First-principles data

a 6-atom Zn cluster on monolayer WS2, lowest heaped or upright form / r²SCAN+rVV10 / smallest Zn-Zn separation within the cluster 2.53 angstrom / shortest bond length to surface S 2.94 angstrom / qB(cluster) 0.38 e / ms of the cluster (Hirshfeld, net) 0.0 μB / cluster–support adhesion energy, E_adh (gas-phase cluster fixed in the adsorbed geometry as reference, positive for binding) 1.10 eV
4-atom Zn cluster on TiN(111) capped by 1 ML O occupying the N sites of the following layer, lowest in energy among the flat-lying isomers / r²SCAN+rVV10 (remark: an idealized termination) / smallest Zn-Zn separation within the cluster 2.39 angstrom / shortest bond length to surface O 2.00 angstrom / qB(cluster) 1.59 e / ms of the cluster (Hirshfeld, net) 0.0 μB / cluster–support adhesion energy, E_adh (gas-phase cluster fixed in the adsorbed geometry as reference, positive for binding) 4.09 eV
Zn 5-atom cluster on dimerized Si(100)-(2×1) carrying a single H on every dimer atom, most favorable stacked or standing-up configuration / r²SCAN+rVV10 / smallest Zn-Zn separation within the cluster 2.57 angstrom / shortest bond length to surface H 2.75 angstrom / qB(cluster) 0.27 e / ms of the cluster (Hirshfeld, net) 0.0 μB / cluster–support adhesion energy, E_adh (gas-phase cluster fixed in the adsorbed geometry as reference, positive for binding) 0.99 eV
Zn_6 on hydroxylated monoclinic HfO2(-111), terminal OH density 2.3 nm⁻², bridging OH density 2.3 nm⁻², lowest in energy among the flat-lying isomers / r²SCAN+rVV10 (remark: the flat form may be barely stable, or a saddle; the flat form isn't level) / smallest Zn-Zn separation within the cluster 2.43 angstrom / shortest bond length to surface O 1.99 angstrom / qB(cluster) 0.41 e / ms of the cluster (Hirshfeld, net) 0.0 μB / cluster–support adhesion energy, E_adh (gas-phase cluster fixed in the adsorbed geometry as reference, positive for binding) 2.92 eV